| Crystal | Functional | Result |
|---|---|---|
| O/Al(111) (ε = -3%) | HSE06 (VASP, free layers: 2, k points: 18, layers: 4) | O adsorption energy at 1/4 ML coverage -4.31 eV; differential O chemisorption energy (1/4 → 1/2 ML) -4.40 eV; Φ(1/4 ML) − Φ(clean) -0.06 eV |
| a Σ13(134) grain boundary in Mo with its tight atom taken out, in a 2-fold cell | PET-MAD (a learned potential, grain ang: 15, relaxed ang: 10) | mean segregation energy ΔE_seg per point defect 0.00417 eV; GB energy 2.56 J m-2; excess volume Vex 0.328 Å |
| oxygen on a monolayer of Rh on Ir(111), after 100 L of O2 at 300 K | kinetic Monte Carlo on the mean of r2SCAN and BEEF-vdW | atomic oxygen coverage Θ 0.50 ML |
| sulfur in place of germanium at site 11, coordinated to 6 Ti and 2 Si, inside the amorphous Ti0.50(Si,Ge)0.50 layer contacting the Si0.5Ge0.5 substrate (sample 10) | r²SCAN | ΔV on dopant incorporation -4.75 Å3; residual energy (dopant removed) -0.0025 eV; absolute residual volume change after dopant removal 0.44 Å3 |